{"formula": "a 5-atom Mg cluster on bare InP(110)", "case": "unreacted with the surface", "xc": "DFT-PBEsol", "remark": "the same calculation in r2SCAN+rVV10 missed its lab check; a larger cell may hold a lower, longer shape; the flat form isn't level", "total energy difference, heaped or upright configuration minus flat-lying configuration [eV]": 0.77}
{"formula": "a 6-atom Ag cluster on W(110), with half a layer of O in threefold hollows (2×1)", "case": "unreacted with the surface", "xc": "r2SCAN+rVV10", "remark": "this method missed its lab check; a larger cell may hold a lower, longer shape; the flat form isn't level", "total energy difference, heaped or upright configuration minus flat-lying configuration [eV]": 0.00}
{"formula": "a 4-atom Sn cluster on Si(111), with one CH3 on each top Si atom", "case": "unreacted with the surface", "xc": "DFT-PBEsol", "remark": "the same calculation in r2SCAN+rVV10 missed its lab check", "total energy difference, heaped or upright configuration minus flat-lying configuration [eV]": 0.08}
{"formula": "3-atom bismuth cluster on the bare (0001) face of β-Si3N4", "case": "no reaction with the surface", "xc": "DFT-PBEsol", "remark": "the same calculation in r2SCAN+rVV10 missed its lab check; the surface is metastable, as it has a lower form", "total energy difference, heaped or upright configuration minus flat-lying configuration [eV]": 2.62}